Q: What does optB88-vdW give for Sc3Ni2Zn in P4/mmm?
A: The DOS near EF (about ±0.2 eV) is 0.720 states/eV per atom.

Q: What does DFT (LDA) give for Al3 As1 In1 N3 in R3m (+0.75% isotropic strain within the (0001) plane)?
A: The DOS near EF (about ±0.2 eV) is 0.149 states/eV per atom, the strain energy per atom is 0.968 meV/atom and the ⟨σ∥⟩ (tension positive) is 1.362 GPa.

Task: estimate the PET-OMAD-S+D3(BJ) (machine-learned potential) result for Al1 Ga3 P2 Sb2 in C2.
Answer: V/N 23.2 Å³/atom

Q: What does PET-OMat-S (machine-learned potential) give for Pd6 Sc4 Ti1 V1 in C2/m?
A: The V/N is 17.4 Å³/atom.

Task: estimate the DFT-HSE06 result for O3 S3 Ti4 in C2 (remark: doubtful).
Answer: formation enthalpy -2.20 eV atom⁻¹

Q: What does DFT-r2SCAN give for Al1 B2 Ga2 N5 in R3m?
A: The calculated energy gap is 3.31 eV.

Q: What does PET-OMAD-S (machine-learned potential) give for Au1 Cu1 Ga1 In1 Te4 in I-4?
A: The bulk elastic modulus is 51 GPa.

Task: estimate the DFT-PBEsol result for Au1 Cs2 H5 in I4mm.
Answer: bulk elastic modulus 12 GPa

Task: estimate the DFT (LDA) result for Cd1 Cu2 S2 Se2 Ti1 in Fmm2 (remark: without LO-TO splitting).
Answer: maximum zone-center phonon frequency (no LO-TO splitting) 419 cm⁻¹

Task: estimate the SG4 result for Be2 Mg1 S2 Se1 in Cc.
Answer: frequency of the lowest Γ-point optical mode (negative values denote imaginary frequencies) 84.56 cm⁻¹

Task: estimate the DFT (LDA) result for Cl2 H5 N1 in Imm2.
Answer: frequency of the lowest Γ-point optical mode (negative values denote imaginary frequencies) 87.34 cm⁻¹

Task: estimate the r2SCAN+SOC result for Al2 Ir2 Ni1 Pt1 in P4mm (cell parameters taken from Co2PtNiAl2).
Answer: DOS near EF (about ±0.2 eV) 0.586 states/eV per atom

Q: What does DFT-PBEsol give for GeSi6C7 in R3m?
A: The V/N is 10.6 Å³/atom.

Q: What does PBEsol+SOC give for NbCu2Pt in P4/mmm?
A: The DOS near EF (about ±0.2 eV) is 1.195 states/eV per atom and the Fermi-surface average of vF is 2.888 10⁵ m/s.

Task: estimate the optB88-vdW result for As1 Te1 Y2 in R-3m.
Answer: DOS near EF (about ±0.2 eV) 0.396 states/eV per atom and Fermi-surface average of vF 5.862 10⁵ m/s

Q: What does DFT-PBEsol give for Al3 As1 Ga1 Sb3 in P3m1?
A: The frequency of the lowest Γ-point optical mode (negative values denote imaginary frequencies) is 39.45 cm⁻¹.

Task: estimate the OFR2 result for Sn3Te2I2 in C2/m.
Answer: calculated energy gap 0.72 eV

Task: estimate the DFT-HSE06 result for Cs1 I6 In2 Rb1 in Cm.
Answer: calculated energy gap 3.11 eV

Task: estimate the DFT-PBEsol result for Li2GeO3 (lithium metagermanate) in Cmc21.
Answer: frequency of the lowest Γ-point optical mode (negative values denote imaginary frequencies) 150.1 cm⁻¹, average lattice thermal conductivity at 300 K 12.21 W m⁻¹ K⁻¹ and isotopically pure lattice thermal conductivity κ_pure at 300 K, averaged over x, y and z 12.49 W m⁻¹ K⁻¹

Q: What does SCAN+rVV10 give for Cs3RbK2Au3Cl3 in Cm (remark: doubtful)?
A: The hole effective mass mh* harmonically averaged over directions is 3.977 mₑ.

Task: estimate the DFT-r2SCAN result for SrPt2Zn3 in P6/mmm.
Answer: DOS near EF (about ±0.2 eV) 0.330 states/eV per atom

Q: What does WC give for C3 V1 Zr2 in I4/mmm (cell parameters taken from Zr2TiC3)?
A: The DOS near EF (about ±0.2 eV) is 0.425 states/eV per atom.

Task: estimate the DFT-PBEsol result for Sc2MoO6 in I-42m.
Answer: V/N 12.0 Å³/atom

Q: What does DFT-HSE06 give for C4 Si3 Ti1 in Amm2 (+2% isotropic strain within the (001) plane)?
A: The calculated minimum direct energy gap is 2.589 eV.